Calculated properties

We ran optB88-vdW on C4H5BrN2O (P-1) (at 2 GPa) (remark: doubtful) and found that its CBM effective mass is 2.69 m₀.

We ran EV93 on Mg2Hg3ZnS6 (#156) (external pressure of 0.5 GPa) and found that its CBM effective mass is 0.17 m₀.

We ran r²SCAN+rVV10 on C8H6N2O2S4 (#2) (external pressure of 3 GPa) and found that its CBM effective mass is 0.58 m₀.

When BiN2F5 (#71) is calculated with TASK, the CBM effective mass is 1.76 m₀.

We ran HSEsol on CsSrBi (#129) (external pressure of 3 GPa) and found that its CBM effective mass is 0.18 m₀.

When C4H4N6O5 (P21/c) is calculated with HSE06+D3, the CBM effective mass is 2.04 m₀.

When zinc-blende CdS (F-43m) (+1.5% shear strain between [110] and [001]) is calculated with HSE06, the CBM effective mass is 0.17 m₀. Experimentally, unstrained CdS (P63mc) has an electron mass of 0.2 m_e (at Γ).

We ran rev-vdW-DF2 on SnPt2Se6 (#12) (+1% uniaxial deformation along [010], cell otherwise fixed) (remark: doubtful) and found that its CBM effective mass is 0.39 m₀.

When RbVN2 (#227) is calculated with PBEsol, the CBM effective mass is 0.20 m₀.

When tin monosulfide (SnS) (#11) (+2% (001) biaxial strain) is calculated with rSCAN (remark: doubtful), the CBM effective mass is 0.20 m₀. In the lab, unstrained SnS (Pnma) shows an electron mass of 0.45 m_e (density-of-states, approximate).

When C16H4F10N4 (#2) is calculated with r²SCAN+rVV10, the CBM effective mass is 3.05 m₀.

We ran PBEsol on AgLuS2 (#166) and found that its CBM effective mass is 0.57 m₀.

We ran r2SCAN on ScAgSe2 (#164) (+2.25% (10-10) biaxial strain) and found that its CBM effective mass is 0.53 m₀.

When Li8AgAuBr6 (Immm) is calculated with PBEsol, the CBM effective mass is 0.18 m₀.

We ran PBEsol on SrPbHf2O6 (#44) and found that its CBM effective mass is 0.47 m₀.

We ran r2SCAN on Ga2Al3PAs4 (#44) and found that its CBM effective mass is 0.18 m₀.